{"compound": "Zn3CoAl8O16", "space_group": "P-4m2, tetragonal", "method": "r²SCAN+U", "conduction-band effective mass parallel to the ab plane [m_0]": 0.42, "electron effective mass along the c axis [m_0]": 0.43}